Computed values

Q: What does r²SCAN give for Lu₅Ir₃ (space group P6₃/mcm)?
A: The ΔH_f is -0.89 eV/atom.

Task: estimate the r²SCAN result for Li₃Nb₄O₁₂ (space group P1).
Answer: ΔH_f -2.66 eV/atom